Compound  Space group  Case  Functional  Work function Φ [eV]
ordered Hf$_{0.5}$Zr$_{0.5}$ (11-20) surface  P-6m2  6.3 Å slab  GGA-PBE  3.10